Simulation summary

formula & system & method & remark & result \\
\hline
a-InGaZnO (In:Ga:Zn = 5:1:6) & In atom (bonded to 6 O; 3.92 Å from the defect) at interstitial H (charge +1; as a hydroxyl; nearest metals Zn at 2.4 Å, Zn at 2.5 Å, In at 2.5 Å, Zn at 2.5 Å and Ga at 2.6 Å) & DFT (r2SCAN) & such values missed their lab check, which had only other elements; a learned potential made the glass & indium-115 quadrupolar coupling C_Q 110 MHz; quadrupolar asymmetry 0.62 \\
a-InGaZnO (In:Ga:Zn = 4:2:3) & In atom (bonded to 6 O; 3.56 Å from the defect) at interstitial H (charge -1; as H on metal; nearest metals In at 1.8 Å, Zn at 1.8 Å, Ga at 2.8 Å, In at 2.9 Å and Zn at 3.0 Å) & HSE06 on r2SCAN geometries & such values missed their lab check, which had only other elements; a learned potential made the glass; usually not the lowest form at this charge & indium-115 quadrupolar coupling C_Q -175 MHz \\
a-InGaZnO (In:Ga:Zn = 2:2:1) & In atom (bonded to 5 O; to 4 O without the defect; 2.96 Å from the defect) at interstitial H (charge -1; as a hydroxyl; nearest metals Zn at 2.6 Å, In at 2.7 Å, In at 2.8 Å, In at 3.0 Å and Ga at 3.2 Å) & DFT (r2SCAN) & such values missed their lab check, which had only other elements; a learned potential made the glass; metals trap two of the electrons, and in HSE06 such forms are almost never as stable as charge +1; includes a lasting rearrangement of the glass & indium-115 quadrupolar coupling C_Q -152 MHz; quadrupolar asymmetry 0.63 \\
amorphous In-Ga-Zn oxide (In:Ga:Zn = 1:3:6) & In atom (bonded to 5 O at 2.03 to 2.47 Å), defect-free, quenched sample 1 & HSE06 on r2SCAN geometries & such values missed their lab check, which had only other elements; a learned potential made the glass & indium-115 quadrupolar coupling C_Q 282 MHz \\
amorphous In-Ga-Zn oxide (In:Ga:Zn = 1:4:1) & In atom (bonded to 6 O; 3.94 Å from the defect) at interstitial H (charge +1; as a hydroxyl; nearest metals Ga at 2.4 Å, Ga at 2.5 Å, Ga at 2.6 Å, Ga at 2.6 Å and In at 2.7 Å) & HSE06 on r2SCAN geometries & such values missed their lab check, which had only other elements; a learned potential made the glass; the sign means little, as η is near 1 & indium-115 quadrupolar coupling C_Q 187 MHz \\
amorphous indium gallium oxide with an atomic In:Ga ratio of 3:1 & In atom (bonded to 5 O; 2.98 Å from the defect) at an O vacancy holding one H (charge -1; as H on metal; the missing O was bonded to 3 In and 1 Ga; nearest metals Ga at 1.3 Å, In at 1.7 Å, In at 2.6 Å, In at 2.6 Å and In at 3.7 Å) & DFT (r2SCAN) & such values missed their lab check, which had only other elements; a learned potential made the glass; metals trap two of the electrons, and in HSE06 such forms are almost never as stable as charge +1 & indium-115 quadrupolar coupling C_Q 373 MHz; quadrupolar asymmetry 0.41 \\
a-InGaZnO (In:Ga:Zn = 3:1:2) & In atom (bonded to 5 O at 2.07 to 2.21 Å), defect-free, quenched sample 1 & LAK on r2SCAN geometries & such values missed their lab check, which had only other elements; a learned potential made the glass & indium-115 quadrupolar coupling C_Q -136 MHz \\
amorphous InGaZnO4 of low density (4.75 g/cm³) & In atom (neighbours O at 2.09, 2.18, 2.21, 2.29 and 2.29 Å; nearest metal Ga at 2.96 Å; 1.85 Å from the defect) at an O vacancy (charge +2; the missing O was bonded to 2 In and 1 Ga; nearest metals In at 1.9 Å, In at 2.5 Å, Ga at 2.7 Å, Ga at 3.4 Å and In at 3.8 Å) & HSE06 on r2SCAN geometries & such values missed their lab check, which had only other elements; a learned potential made the glass & indium-115 quadrupolar coupling C_Q -267 MHz; quadrupolar asymmetry 0.37 \\
amorphous-phase In$_2$O$_3$ & In atom (bonded to 4 O; to 5 O without the defect; 3.29 Å from the defect) at interstitial H (charge +1; as a hydroxyl; nearest metals In at 2.7 Å, In at 2.8 Å, In at 3.1 Å, In at 3.2 Å and In at 3.2 Å) & HSE06 on r2SCAN geometries & such values missed their lab check, which had only other elements; a learned potential made the glass; includes a lasting rearrangement of the glass & indium-115 quadrupolar coupling C_Q -244 MHz \\
amorphous indium gallium oxide with an atomic In:Ga ratio of 2:1 & In atom (bonded to 7 O; to 6 O without the defect; 3.46 Å from the defect) at an O vacancy holding two H (charge 0; as two H on metals; the missing O was bonded to 4 In; nearest metals In at 2.1 Å, In at 2.2 Å, In at 2.6 Å, In at 2.6 Å and In at 3.5 Å) & DFT (r2SCAN) & such values missed their lab check, which had only other elements; a learned potential made the glass & indium-115 quadrupolar coupling C_Q -140 MHz; quadrupolar asymmetry 0.61 \\
amorphous indium zinc oxide with an atomic In:Zn ratio of 1:1 & In atom (bonded to 6 O; 2.60 Å from the defect) at interstitial H (charge -1; as a hydroxyl; nearest metals In at 2.6 Å, In at 2.6 Å, Zn at 2.7 Å, In at 2.7 Å and Zn at 2.7 Å) & LAK on r2SCAN geometries & such values missed their lab check, which had only other elements; a learned potential made the glass; the structure isn't a minimum in HSE06; it may ionize in a larger cell; metals trap two of the electrons, and in HSE06 such forms are almost never as stable as charge +1; includes a lasting rearrangement of the glass & indium-115 quadrupolar coupling C_Q 104 MHz \\
a-InGaZnO (In:Ga:Zn = 5:1:3) & In atom (bonded to 6 O; 3.89 Å from the defect) at an O vacancy (charge +2; the missing O was bonded to 1 In, 1 Ga and 2 Zn; nearest metals Zn at 2.0 Å, Zn at 2.3 Å, In at 2.6 Å, Ga at 2.9 Å and Ga at 3.2 Å) & LAK on r2SCAN geometries & such values missed their lab check, which had only other elements; a learned potential made the glass; includes a lasting rearrangement of the glass & indium-115 quadrupolar coupling C_Q -143 MHz \\
amorphous In-Ga-Zn oxide (In:Ga:Zn = 1:2:1) & In atom (bonded to 5 O at 2.09 to 2.39 Å), defect-free, quenched sample 2 & r2SCAN with semicore states & such values missed their lab check, which had only other elements; a learned potential made the glass & indium-115 quadrupolar coupling C_Q -233 MHz \\
amorphous In-Ga-Zn oxide (In:Ga:Zn = 2:1:2) & In atom (bonded to 4 O; to 5 O without the defect; 2.42 Å from the defect) at an O vacancy (charge 0; the missing O was bonded to 3 In and 1 Ga; nearest metals Ga at 1.6 Å, In at 1.9 Å, In at 2.4 Å, In at 2.4 Å and Ga at 3.5 Å) & HSE06 on r2SCAN geometries & such values missed their lab check, which had only other elements; a learned potential made the glass & indium-115 quadrupolar coupling C_Q -254 MHz \\
a-InGaZnO (In:Ga:Zn = 2:1:1) & In atom (bonded to 6 O at 2.11 to 2.62 Å), defect-free, quenched sample 6 & LAK on r2SCAN geometries & such values missed their lab check, which had only other elements; a learned potential made the glass & indium-115 quadrupolar coupling C_Q 318 MHz \\
amorphous In-Zn oxide (In:Zn = 1:2) & In atom (bonded to 5 O; 3.90 Å from the defect) at an O vacancy (charge 0; the missing O was bonded to 3 In and 1 Zn; nearest metals In at 1.2 Å, Zn at 2.1 Å, In at 2.3 Å, In at 3.1 Å and In at 3.2 Å) & DFT (r2SCAN) & such values missed their lab check, which had only other elements; a learned potential made the glass; the structure isn't a minimum in HSE06 & indium-115 quadrupolar coupling C_Q -150 MHz; quadrupolar asymmetry 0.76 \\